Computed values

Pb2CdS3 (I4/mmm) was studied in AM05, where its calculated band gap Eg equals 0.18 eV.